Within transition-state theory on rev-vdW-DF2//r²SCAN+rVV10, the reaction O-H* + Zr(NMe2)4 → O-Zr(NMe2)3* + HNMe2 (with further changes of bonds; Zr(NMe2)4 = tetrakis(dimethylamido)zirconium) on a-SiO2 slab with 4.1 surface OH per nm² (at a gas pressure of 10 Pa, in a 1.45 nm² simulation cell) (remark: this method missed its lab check on sticking probabilities; an upper limit; no saddle was found; one patch of a glass that a learned potential made; other bonds change too; the slab has a lower form) is found to have a log10 of the net turnover frequency in s⁻¹ at 150 °C, neglecting competing reactions of 4.2, a log10 of the net turnover frequency in s⁻¹ at 250 °C, neglecting competing reactions of 4.1, a log10 of the net turnover frequency in s⁻¹ at 350 °C, neglecting competing reactions of 4.1 and a log10 of the net turnover frequency in s⁻¹ at 450 °C, neglecting competing reactions of 4.1.
The reaction N-H* + HfCp2Me2 → N-Hf(C5H5)Me2* + CpH (HfCp2Me2 = bis(cyclopentadienyl)dimethylhafnium) on a-Si3N4 with an areal density of 4.3 per nm² for NH2 and 4.3 per nm² for NH (at a gas pressure of 10 Pa, in a 1.16 nm² simulation cell) was studied in transition-state theory on rev-vdW-DF2//r²SCAN+rVV10 (remark: this method missed its lab check on sticking probabilities; an approximate top, which may be no true saddle; its edge-sharing tetrahedra may be unusually reactive; one patch of a glass that a learned potential made; the slab has a lower form; with estimated vibrations), where its log10 of the net turnover frequency in s⁻¹ at 150 °C, neglecting competing reactions equals -16.3, its log10 of the net turnover frequency in s⁻¹ at 250 °C, neglecting competing reactions equals -13.6, its log10 of the net turnover frequency in s⁻¹ at 350 °C, neglecting competing reactions equals -11.7 and its log10 of the net turnover frequency in s⁻¹ at 450 °C, neglecting competing reactions equals -10.3.